{"compound": "Sr4Cd3Si5", "space_group": "P6_3/mmc", "system": "(10-12) surface", "method": "r²SCAN", "vacuum work function [eV]": 2.60}
{"compound": "Pr2MgGeO6", "space_group": "R-3", "method": "HSE", "enthalpy of formation [eV/atom]": -2.88}
{"compound": "Fe2Ni9Sb", "space_group": "P-3m1", "system": "double counting: fixed, bands: r2scan, kelvin: 600", "method": "r2SCAN+DMFT at 600 K with a fixed double counting", "relative change in resistivity for a tenfold reduction in the assumed scattering rate [%]": 16, "κe(600 K) from paramagnetic DMFT [W/m·K]": 14.4}
{"compound": "PdS", "space_group": "P4_2/mmc", "system": "(101) surface", "method": "r²SCAN", "surface energy γ [J m⁻²]": 0.74}
{"compound": "BeCr2O4", "space_group": "Pnma", "system": "temperature: 300", "method": "Boltzmann equation in PBEsol", "remark": "without scattering by spins", "PBEsol-BTE ⟨κ_lat⟩ at 300 K [W/m·K]": 34.25, "lowest directional κL at 300 K from the PBEsol phonon Boltzmann transport equation [W/m·K]": 31.42, "max/min anisotropy ratio of κ_lat at 300 K from Boltzmann transport calculations using the PBEsol functional": 1.24}
{"compound": "Th2IrBr2", "space_group": "R-3m", "method": "r²SCAN", "variation of reflectance R with polarisation at 633 nm [points]": 16}
{"compound": "Zn5Te4Se", "space_group": "Imm2", "method": "r2SCAN+rVV10", "enthalpy of formation [eV/atom]": -0.58}
{"compound": "CuInSiSe4", "space_group": "I-4", "method": "r2SCAN+rVV10", "bulk modulus B [GPa]": 42}
{"compound": "CuAlTeS", "space_group": "I2_12_12_1", "method": "HSE", "calculated minimum direct band gap [eV]": 1.85, "calculated band gap including spin-orbit coupling [eV]": 1.73, "crystal density [g/cc]": 4.53, "ΔE vs. competing phases [meV atom⁻¹]": 66}
{"compound": "Ti5Te4", "space_group": "I4/m", "method": "r²SCAN", "planar-surface αs [%]": 55, "visible light transmittance of a film 10 nm thick [%]": 40, "plasmonic quality factor −ε1/ε2 at 633 nm": 0.00, "power reflection coefficient at 633 nm [%]": 47, "mean interband contribution to Im ε between 800 and 2500 nm": 20.8, "volume-normalized absorption cross-section of a small spherical particle in water, averaged over λ = 700–1350 nm [μm² per μm³]": 5.4}
{"compound": "LiSc4Se5S", "space_group": "C2/m", "method": "r²SCAN", "total magnetic moment per atom [μB/atom]": 0.00}
{"compound": "tau-MnAl", "space_group": "P4/mmm", "method": "r²SCAN", "mean atomic volume [Å³ per atom]": 13.9}